{"compound": "HfCu4Zn", "space_group": "F-43m", "system": "Ti substituting for Hf, 1 in 4", "method": "r²SCAN", "density of states within about 0.4 eV of the Fermi level [states/eV per atom]": 0.328}
{"compound": "rhombohedral BaAuZnIn", "space_group": "No. 160", "method": "r²SCAN", "density of states within about 0.2 eV of the Fermi level [states/eV per atom]": 0.740, "mean Fermi velocity [10⁵ m/s]": 3.897}
{"compound": "orthorhombic WRhPt", "space_group": "No. 44", "system": "(100)-oriented surface, 6.8-Å-thick slab", "method": "vdW-DF3-opt1", "theoretical band gap [eV]": 0.00}
{"compound": "LaAu5", "space_group": "P6/mmm", "system": "Zn substituting for Au (6-fold site), 3.33% Zn", "method": "r²SCAN", "density of states within about 0.4 eV of the Fermi level [states/eV per atom]": 0.529}
{"compound": "trigonal Pb5CdS6", "space_group": "No. 164", "method": "AK13", "theoretical widest gap near the Fermi level [eV]": 1.725, "theoretical gap between filled and empty levels [eV]": 1.725}
{"compound": "tetragonal La4PdAg3", "space_group": "No. 123", "system": "(110)-oriented surface, 10.6-Å-thick slab", "method": "HSE06", "theoretical band gap [eV]": 0.00}
{"compound": "monoclinic Sc4STe5", "space_group": "No. 12", "system": "(100)-oriented surface, 8.4-Å-thick slab", "method": "MS-B86bl", "density of states within about 0.2 eV of the Fermi level [states/eV per atom]": 0.207}
{"compound": "rhombohedral In3Al2N2P3", "space_group": "No. 160", "system": "(11-20)-oriented surface, 3.8-Å-thick slab", "method": "HSE06", "theoretical band gap [eV]": 2.80}
{"compound": "monoclinic Cu2I4BrCl", "space_group": "No. 6", "method": "HSE06", "remark": "doubtful: it includes the strain energy of another functional's geometry", "energy of mixing from CuI2Br and CuI2Cl in the P21/m structure [meV/atom]": 2.050}
{"compound": "monoclinic Pd7In3", "space_group": "No. 12", "system": "neutral Pd antisite on the In site (Pd_In) (next to 12 Pd), supercell of 30 atoms, under palladium-rich conditions", "method": "vdW-DF-C09", "remark": "doubtful: it includes the strain energy of another functional's geometry", "defect formation energy [eV]": 0.20}
{"compound": "tetragonal ScPd5Te", "space_group": "No. 123", "system": "Cl at the Te position (Cl_Te), 1-in-4 replacement", "method": "PBEsol", "density of states within about 0.4 eV of the Fermi level [states/eV per atom]": 0.383}
{"compound": "hexagonal SnSSe", "space_group": "No. 186", "system": "neutral Se self-interstitial (Se_i), vs. pure elements, 24 atoms/cell", "method": "r2SCAN+rVV10", "remark": "doubtful: it includes the strain energy of another functional's geometry", "defect formation energy [eV]": 1.97}